DFT results

Crystal, Symmetry, System, Functional, Remark, Mean electron mass [m_e], experiment
TiO2, P3221, -, GFN1-xTB (tight binding), -, 2.01, "TiO2 (anatase, I41/amd): electron mass 1 m_e (single crystal)"
zinc scandium selenide (ZnSc2Se4), I-42m, at the lattice parameters of ZnIn2Se4, DFT-LDA, -, 0.60, -
ordered Sn0.5Ge0.5Si2N4, Pm, -, GFN1-xTB (tight binding), -, 1.51, -
GeSi11, C2, -, SCAN, doubtful, 0.27, -
La2YAl3O9, Cmmm, "+3% biaxial strain in the (001) plane, other dimensions held", DFT (PBE), -, 0.56, -
WO3, Pm-3m, "+1.5% biaxial strain in the (110) plane, other dimensions held", rVV10, doubtful, 0.25, "unstrained WO3 (P21/c): electron mass 0.9 m_e (298 K, approximate value)"
magnesium mercury zinc selenide (Mg3Hg2ZnSe6), P3m1, -, DFT (PBE), -, 0.07, -
ordered W0.25Mo0.75S1.25Se0.75, Cm, under biaxial strain of +1.6% in the (100) plane, PBE+D3(BJ), doubtful, 0.62, -
lead zirconium tin oxide (Pb2ZrSnO6), P4/mmm, -, DFT (PBE), -, 0.27, -
hafnium titanium sulfide (Hf2TiS6), C2/m, under biaxial strain of +1% in the (001) plane, r2SCAN+D3(BJ), doubtful, 0.82, -
titanium tin sulfide (TiSnS4), P3m1, -, DFT (r2SCAN), -, 0.81, -
barium lead zirconium oxide (BaPbZr2O6), Pmm2, [001] axis strained uniaxially by -1.6%, DFT (PBE), -, 0.70, -